Q: What does ωB97M-V/SMD//B3LYP-D4 give for the first intermediate in the aqueous oxidation of the Ge-Si bond of Ge(SiH3)2(OH)-SiH3 (a cluster model of SiGe) by HO2⁻ (3 further explicit waters, etchant at 1 mol/L, multistep oxidation; at this point: with the bond whole)?
A: The Ge(central)–Si(leaving) Wiberg index is 0.89, the central Ge atomic charge (IAO) is 0.24 e and the IAO charge on the leaving Si is 0.59 e.

Q: What does ωB97M-V/SMD//B3LYP-D4 give for the transition state in the aqueous cleavage of the Ge-Si bond of GeH(GeH3)(SiH3)-SiH3 (a cluster model of SiGe) by HF2⁻ (3 further explicit waters, etchant at 1 mol/L, direct path with no adduct; at this point: Si-F forms, Ge-F forms, Ge-Si breaks and H transfer)?
A: The Ge(central)–Si(leaving) Wiberg index is 0.11, the central Ge atomic charge (IAO) is 0.50 e, the IAO charge on the leaving Si is 0.01 e and the WBI(Ge–F, forming) is 0.48.

Task: estimate the ωB97M-V/SMD//B3LYP-D4 result for the Ge(GeH<sub>3</sub>)<sub>2</sub>(OH)-SiH<sub>3</sub> cluster model of SiGe at the first transition state of germanium–silicon bond scission by OH⁻ in water (3 further explicit waters, etchant at 1 mol/L, associative path; at this point: Ge-O forms and H transfer).
Answer: Ge(central)–Si(leaving) Wiberg index 0.98, central Ge atomic charge (IAO) 0.42 e, IAO charge on the leaving Si 0.45 e and WBI(Ge–O, forming) 0.09

Task: estimate the ωB97M-V/SMD//B3LYP-D4 result for the second transition state for Ge–Si bond cleavage by aqueous F⁻ in the SiGe cluster model Ge(SiH<sub>3</sub>)<sub>2</sub>(OH)-SiH<sub>3</sub> (3 further explicit waters, etchant at 1 mol/L, associative path; at this point: Ge-Si breaks).
Answer: Ge(central)–Si(leaving) Wiberg index 0.22, central Ge atomic charge (IAO) 0.81 e and IAO charge on the leaving Si -0.22 e

Task: estimate the ωB97M-V/SMD//B3LYP-D4 result for the second transition state in the aqueous cleavage of the Ge-Si bond of Ge(OSiH3)(SiH3)2-SiH3 (a cluster model of SiGe under its native oxide) by HF2⁻ (3 further explicit waters, etchant at 1 mol/L, associative path; at this point: Ge-F forms, Ge-Si breaks and 2 H transfers).
Answer: Ge(central)–Si(leaving) Wiberg index 0.11, central Ge atomic charge (IAO) 0.84 e, IAO charge on the leaving Si -0.26 e and WBI(Ge–F, forming) 0.05

Q: What does ωB97M-V/SMD//B3LYP-D4 give for the transition state in the aqueous cleavage of the Ge-Si bond of Ge(GeH3)(SiH3)(OH)-SiH3 (a cluster model of SiGe) by HF (3 further explicit waters, etchant at 1 mol/L, direct path with no adduct; at this point: Ge-F forms, Ge-Si breaks and 2 H transfers)?
A: The Ge(central)–Si(leaving) Wiberg index is 0.08, the central Ge atomic charge (IAO) is 0.87 e, the IAO charge on the leaving Si is -0.21 e and the WBI(Ge–F, forming) is 0.55.

Q: What does ωB97M-V/SMD//B3LYP-D4 give for the first intermediate for Ge-Si bond breaking with aqueous OH⁻ as the etching species (SiGe represented by the GeH(SiH<sub>3</sub>)(OH)-SiH<sub>3</sub> cluster) (3 further explicit waters, etchant at 1 mol/L, associative path; at this point: adduct)?
A: The Ge(central)–Si(leaving) Wiberg index is 0.96, the central Ge atomic charge (IAO) is 0.50 e and the IAO charge on the leaving Si is 0.41 e.

Q: What does ωB97M-V/SMD//B3LYP-D4 give for the first intermediate in the aqueous cleavage of the Ge-Si bond of GeHF2-SiH3 (a cluster model of SiGe) by F⁻ (3 further explicit waters, etchant at 1 mol/L, associative path; at this point: adduct)?
A: The Ge(central)–Si(leaving) Wiberg index is 0.94, the central Ge atomic charge (IAO) is 1.12 e and the IAO charge on the leaving Si is 0.41 e.

Task: estimate the ωB97M-V/SMD//B3LYP-D4 result for the first Ge-Si hydrolysis transition state (SiGe cluster model GeH<sub>2</sub>(OH)-SiH<sub>3</sub>, aqueous) (3 further explicit waters, in pure water, direct path with no adduct; at this point: Ge-O forms, Ge-Si breaks and H transfer).
Answer: Ge(central)–Si(leaving) Wiberg index 0.13, central Ge atomic charge (IAO) 1.14 e, IAO charge on the leaving Si -0.29 e and WBI(Ge–O, forming) 0.69

Q: What does ωB97M-V/SMD//B3LYP-D4 give for the first transition state in the aqueous oxidation of the Ge-Si bond of GeH(SiH3)F-SiH3 (a cluster model of SiGe) by peracetic acid (3 further explicit waters, etchant at 1 mol/L, multistep oxidation; at this point: Si-O forms and 3 H transfers)?
A: The Ge(central)–Si(leaving) Wiberg index is 0.89, the central Ge atomic charge (IAO) is 0.47 e and the IAO charge on the leaving Si is 0.58 e.

Q: What does ωB97M-V/SMD//B3LYP-D4 give for the first intermediate in the aqueous oxidation of the Ge-Si bond of Ge(OH)2F-SiH3 (a cluster model of SiGe) by H2O2 (3 further explicit waters, etchant at 1 mol/L, multistep oxidation; at this point: with the bond whole)?
A: The Ge(central)–Si(leaving) Wiberg index is 0.65, the central Ge atomic charge (IAO) is 1.15 e and the IAO charge on the leaving Si is 0.70 e.

Task: estimate the ωB97M-V/SMD//B3LYP-D4 result for the first intermediate in the aqueous cleavage of the Ge-Si bond of Ge(SiH3)F2-SiH3 (a cluster model of SiGe) by F⁻ (3 further explicit waters, etchant at 1 mol/L, associative path; at this point: adduct).
Answer: Ge(central)–Si(leaving) Wiberg index 0.94, central Ge atomic charge (IAO) 0.96 e and IAO charge on the leaving Si 0.42 e

Q: What does ωB97M-V/SMD//B3LYP-D4 give for the second TS in the aqueous Ge-Si bond-breaking reaction between HF and the GeH(OH)<sub>2</sub>-SiH<sub>3</sub> cluster model of SiGe (3 further explicit waters, etchant at 1 mol/L, associative path; at this point: Ge-Si breaks)?
A: The Ge(central)–Si(leaving) Wiberg index is 0.09, the central Ge atomic charge (IAO) is 1.53 e and the IAO charge on the leaving Si is -0.29 e.

Task: estimate the ωB97M-V/SMD//B3LYP-D4 result for the first transition state (TS1) of Ge–Si bond cleavage by H2O, assisted by H<sub>3</sub>PO<sub>4</sub>, in the Ge(SiH<sub>3</sub>)(OH)<sub>2</sub>-SiH<sub>3</sub> cluster model of SiGe in water (3 further explicit waters, etchant at 1 mol/L, direct path with no adduct; at this point: Ge-O forms, Ge-Si breaks and H transfer).
Answer: Ge(central)–Si(leaving) Wiberg index 0.10, central Ge atomic charge (IAO) 1.28 e, IAO charge on the leaving Si -0.27 e and WBI(Ge–O, forming) 0.70

Task: estimate the ωB97M-V/SMD//B3LYP-D4 result for the first intermediate in the aqueous cleavage of the Ge-Si bond of Ge(SiH3)(OH)2-SiH3 (a cluster model of SiGe) by F⁻ (2 further explicit waters, etchant at 1 mol/L, associative path; at this point: adduct).
Answer: Ge(central)–Si(leaving) Wiberg index 0.94, central Ge atomic charge (IAO) 0.88 e, IAO charge on the leaving Si 0.41 e and Wiberg bond order of the new Ge–F bond 0.20

Q: What does ωB97M-V/SMD//B3LYP-D4 give for the Ge(SiH<sub>3</sub>)F<sub>2</sub>-SiH<sub>3</sub> cluster model of SiGe at the first transition state of germanium–silicon bond scission by HF<sub>2</sub>⁻ in water (3 further explicit waters, etchant at 1 mol/L, associative path; at this point: Ge-O forms and 2 H transfers)?
A: The Ge(central)–Si(leaving) Wiberg index is 0.94, the central Ge atomic charge (IAO) is 0.93 e, the IAO charge on the leaving Si is 0.43 e and the WBI(Ge–O, forming) is 0.35.

Q: What does ωB97M-V/SMD//B3LYP-D4 give for the second transition state in the aqueous oxidation of the Ge-Si bond of GeH2(OH)-SiH3 (a cluster model of SiGe) by peracetic acid (3 further explicit waters, etchant at 1 mol/L, multistep oxidation; at this point: Ge-O forms, Ge-Si breaks, O-O breaks and 2 H transfers)?
A: The Ge(central)–Si(leaving) Wiberg index is 0.71, the central Ge atomic charge (IAO) is 0.52 e, the IAO charge on the leaving Si is 0.71 e and the WBI(Ge–O, forming) is 0.16.

Task: estimate the ωB97M-V/SMD//B3LYP-D4 result for the first intermediate in the aqueous oxidation of the Ge-Si bond of Ge(SiH3)(OH)2-SiH3 (a cluster model of SiGe) by H2O2 (6 further explicit waters, etchant at 1 mol/L, multistep oxidation; at this point: with the bond whole).
Answer: Ge(central)–Si(leaving) Wiberg index 0.34, central Ge atomic charge (IAO) 0.50 e and IAO charge on the leaving Si 0.86 e

Q: What does ωB97M-V/SMD//B3LYP-D4 give for the second intermediate in the aqueous oxidation of the Ge-Si bond of Ge(SiH3)(OH)2-SiH3 (a cluster model of SiGe) by HO2⁻ (2 further explicit waters, etchant at 1 mol/L, multistep oxidation; at this point: with the bond whole)?
A: The Ge(central)–Si(leaving) Wiberg index is 0.57, the central Ge atomic charge (IAO) is 0.63 e and the IAO charge on the leaving Si is 0.76 e.

Task: estimate the ωB97M-V/SMD//B3LYP-D4 result for the second TS in the Ge-Si bond-breaking reaction of the SiGe model cluster GeHF<sub>2</sub>-SiH<sub>3</sub> with HF<sub>2</sub>⁻(aq) (3 further explicit waters, etchant at 1 mol/L, associative path; at this point: Ge-F forms and 2 H transfers).
Answer: Ge(central)–Si(leaving) Wiberg index 0.92, central Ge atomic charge (IAO) 1.14 e, IAO charge on the leaving Si 0.41 e and WBI(Ge–F, forming) 0.19

Task: estimate the ωB97M-V/SMD//B3LYP-D4 result for the SiGe model cluster GeH(SiH<sub>3</sub>)F-SiH<sub>3</sub> at the first transition state of its germanium–silicon bond cleavage by HF in aqueous medium (3 further explicit waters, etchant at 1 mol/L, associative path; at this point: Ge-F forms and 2 H transfers).
Answer: Ge(central)–Si(leaving) Wiberg index 0.97, central Ge atomic charge (IAO) 0.55 e, IAO charge on the leaving Si 0.43 e and WBI(Ge–F, forming) 0.17

Task: estimate the ωB97M-V/SMD//B3LYP-D4 result for the transition state in the aqueous cleavage of the Ge-Si bond of GeH2(SiH3)-SiH3 (a cluster model of SiGe) by HF (3 further explicit waters, etchant at 1 mol/L, direct path with no adduct; at this point: Ge-F forms, Ge-O forms, Ge-Si breaks and H transfer).
Answer: Ge(central)–Si(leaving) Wiberg index 0.15, central Ge atomic charge (IAO) 0.66 e, IAO charge on the leaving Si -0.08 e and WBI(Ge–F, forming) 0.53

Task: estimate the ωB97M-V/SMD//B3LYP-D4 result for the first intermediate in the aqueous oxidation of the Ge-Si bond of Ge(OSiH3)(SiH3)2-SiH3 (a cluster model of SiGe under its native oxide) by HO2⁻ (3 further explicit waters, etchant at 1 mol/L, multistep oxidation; at this point: adduct).
Answer: Ge(central)–Si(leaving) Wiberg index 0.96, central Ge atomic charge (IAO) 0.33 e and IAO charge on the leaving Si 0.43 e

Q: What does ωB97M-V/SMD//B3LYP-D4 give for the second TS in the Ge-Si bond-breaking reaction of the SiGe model cluster Ge(SiH<sub>3</sub>)(OH)<sub>2</sub>-SiH<sub>3</sub> with NH<sub>2</sub>O⁻(aq) (3 further explicit waters, etchant at 1 mol/L, associative path; at this point: Ge-Si breaks)?
A: The Ge(central)–Si(leaving) Wiberg index is 0.10, the central Ge atomic charge (IAO) is 1.25 e and the IAO charge on the leaving Si is -0.29 e.

Task: estimate the ωB97M-V/SMD//B3LYP-D4 result for the first transition structure for scission of the Ge-Si bond of GeH(SiH<sub>3</sub>)<sub>2</sub>-SiH<sub>3</sub>, a molecular model of SiGe, by the F⁻ ion in water (3 further explicit waters, etchant at 1 mol/L, direct path with no adduct; at this point: Ge-F forms, Ge-O forms and Ge-Si breaks).
Answer: Ge(central)–Si(leaving) Wiberg index 0.04, central Ge atomic charge (IAO) 0.50 e and IAO charge on the leaving Si -0.26 e

Q: What does ωB97M-V/SMD//B3LYP-D4 give for the second TS in the Ge-Si bond-breaking reaction of the SiGe model cluster Ge(OH)<sub>2</sub>F-SiH<sub>3</sub> with OH⁻(aq) (3 further explicit waters, etchant at 1 mol/L, associative path; at this point: Ge-Si breaks and H transfer)?
A: The Ge(central)–Si(leaving) Wiberg index is 0.09, the central Ge atomic charge (IAO) is 1.80 e and the IAO charge on the leaving Si is -0.27 e.

Q: What does ωB97M-V/SMD//B3LYP-D4 give for the Ge(SiH<sub>3</sub>)(OH)<sub>2</sub>-SiH<sub>3</sub> cluster model of SiGe at the first transition state of germanium–silicon bond scission by HF<sub>2</sub>⁻ in water (3 further explicit waters, etchant at 1 mol/L, associative path; at this point: Ge-F forms)?
A: The Ge(central)–Si(leaving) Wiberg index is 0.94, the central Ge atomic charge (IAO) is 0.85 e, the IAO charge on the leaving Si is 0.44 e and the WBI(Ge–F, forming) is 0.05.

Task: estimate the ωB97M-V/SMD//B3LYP-D4 result for the third transition state in the aqueous oxidation of the Ge-Si bond of Ge(OSiH3)3-SiH3 (a cluster model of SiGe under its native oxide) by HO2⁻ (3 further explicit waters, etchant at 1 mol/L, multistep oxidation; at this point: Ge-Si breaks).
Answer: Ge(central)–Si(leaving) Wiberg index 0.64, central Ge atomic charge (IAO) 1.12 e and IAO charge on the leaving Si 0.69 e

Q: What does ωB97M-V/SMD//B3LYP-D4 give for the second transition state in the aqueous oxidation of the Ge-Si bond of GeH(SiH3)(OH)-SiH3 (a cluster model of SiGe) by peracetic acid (3 further explicit waters, etchant at 1 mol/L, multistep oxidation; at this point: Ge-O forms, Ge-Si breaks, O-O breaks and 2 H transfers)?
A: The Ge(central)–Si(leaving) Wiberg index is 0.71, the central Ge atomic charge (IAO) is 0.35 e, the IAO charge on the leaving Si is 0.71 e and the WBI(Ge–O, forming) is 0.15.

Task: estimate the ωB97M-V/SMD//B3LYP-D4 result for the first intermediate in the aqueous oxidation of the Ge-Si bond of Ge(GeH3)(SiH3)(OH)-SiH3 (a cluster model of SiGe) by HO2⁻ (3 further explicit waters, etchant at 1 mol/L, multistep oxidation; at this point: with the bond whole).
Answer: Ge(central)–Si(leaving) Wiberg index 0.89, central Ge atomic charge (IAO) 0.28 e and IAO charge on the leaving Si 0.59 e

Q: What does ωB97M-V/SMD//B3LYP-D4 give for the second TS in the Ge-Si bond-breaking reaction of the SiGe model cluster GeH(OH)<sub>2</sub>-SiH<sub>3</sub> with OH⁻(aq) (3 further explicit waters, etchant at 1 mol/L, associative path; at this point: Ge-Si breaks)?
A: The Ge(central)–Si(leaving) Wiberg index is 0.22, the central Ge atomic charge (IAO) is 1.40 e and the IAO charge on the leaving Si is -0.27 e.

Q: What does ωB97M-V/SMD//B3LYP-D4 give for the first intermediate in the aqueous oxidation of the Ge-Si bond of Ge(SiH3)3-SiH3 (a cluster model of SiGe) by HO2⁻ (3 further explicit waters, etchant at 1 mol/L, multistep oxidation; at this point: with the bond whole)?
A: The Ge(central)–Si(leaving) Wiberg index is 0.40, the central Ge atomic charge (IAO) is -0.47 e and the IAO charge on the leaving Si is 0.85 e.